Computed values

Compound	Space group	System	Method	Remark	Result
β-Si$_3$N$_4$	#176	N monovacancy paired with a Mg-on-Si substitution, charge -2, spin 1/2, on the N site with 3 Si at a mean 1.73 Å, about Cs symmetry, nucleus: N with 2 Si at 1.66 Å and 1 Mg at 2.00 Å, 3.05 Å from the atom with the most spin	r2SCAN on HSE06 geometries	in a test radical the isotropic part was over 25% off the all-electron value	¹⁴N Fermi contact hyperfine constant 7.70 MHz; ¹⁴N anisotropic hyperfine constant b (A∥ = a + 2b) 0.76 MHz
a-InGaZnO$_4$ (low density, 5.53 g/cc)	-	O atom (bonded to 2 In and 1 Ga; to 2 In and 2 Ga without the defect; 2.53 Å from the defect) at an O vacancy (charge +2; the missing O was bonded to 1 In and 2 Ga; nearest metals In at 2.1 Å, Ga at 2.6 Å, Ga at 2.6 Å, In at 3.3 Å and Zn at 3.4 Å)	LAK on r2SCAN geometries	such values missed their lab check; a learned potential made the glass	oxygen-17 quadrupolar coupling C_Q 5.02 MHz
otherwise bare GaAs(110)	-	reaction CH3* + H* → CH4(g) (recombinative desorption) at two top atoms that surface each other across a trough (Ga-CH3 and As-H), 1.35 nm² cell	transition-state theory on rev-vdW-DF2//r2SCAN+rVV10	r2SCAN+rVV10 missed its lab check on barriers	log₁₀ of the first-order rate constant for barrier crossing at 400 °C, in s⁻¹ 4.9; log₁₀ of the first-order rate constant for barrier crossing at 550 °C, in s⁻¹ 6.3; log₁₀ of the first-order rate constant for barrier crossing at 700 °C, in s⁻¹ 7.2
Cu	Fm-3m	free-standing 0.72 nm thick (100) film, 4 atomic layers, with 7.8 N atoms/nm² adsorbed in an ordered layer on the top face, 300 K, current along [001]	r2SCAN	not checked against measurements; the adsorbed layer is unstable against desorbing as molecules	Sharvin conductance per unit width 5.15 G₀/nm; ballistic conductance normalised to cross-sectional area 0.558 ×10¹⁵ S/m²; ballistic conductance per unit area normalised by its bulk value 0.504; electrical conductivity normalized to the bulk value for the same constant relaxation time 0.330; ballistic conductance relative to the clean film along the same crystal direction 0.498
polar orthorhombic (Pca21) ZrO2 with Mo on 6.25% of the cation sites and compensating vacancies on 3.12% of the cation sites	-	stress-free, one quasi-random Zr29Mo2O64 cell, lowest unconstrained path found for polarization reversal in 32 formula units	r2SCAN+rVV10	not checked against measurements	switching barrier E$_b$ 21.7 meV per formula unit
C	#194	graphitic structure, in shear on (0001) along [1-100], other stresses relaxed	r2SCAN+rVV10	-	linear-elastic shear modulus 4.50 GPa
Si(100)-(2×1):Cl with one Cl on each dimer atom	-	etch step (*Si)2(*SiCl)SiCl + HCl(g) → (*Si)2SiCl2 + *SiHCl (HCl breaking the Si-Si dimer bond), 1.18 nm² cell	ωB97M-V//r2SCAN+rVV10 with a CCSD(T) cluster correction	not checked against measurements	reactant adsorption energy before reaction (negative means binding) -0.15 eV; reaction energy relative to the separated reactants -0.10 eV
the reaction 2 MoOCl4(g) + 7/2 SiH4(g) → MoSi2(s) + MoO2Cl2(g) + 3/2 SiCl4(g) + 7 H2(g)	-	-	CCSD(T) with measured sublimation enthalpies and rev-vdW-DF2's formation energy of the solid	-	enthalpy of reaction at 298 K -7.81 eV